Simulation summary

cubic Cu3OI in Pm-3m, No. 221
functional: GGA-PBEsol
bulk modulus: 105 GPa